Calculated properties

Q: What does MEAM (force field) give for the (1 1 0) facet of AlFe2 (I4_1/amd) (6.3 Å thick film)?
A: The surface energy is 2.0 J m-2.

Task: estimate the SevenNet-l3i5 (machine-learned potential) result for the (10-11) facet of Sn2Ni3 (R-3m) (17.6 Å thick film).
Answer: surface energy 0.9 J m-2

Q: What does WC give for the (11-20) facet of AgCo3 (P-6m2) (3.9 Å thick film) (remark: doubtful: it includes the strain energy of another functional's geometry)?
A: The surface energy is 2.6 J m-2.

Task: estimate the MACE-MPA-0 (machine-learned potential) result for the (001) surface of CrAl2 (I41/amd) (11.5 Å film).
Answer: surface energy 1.5 J m-2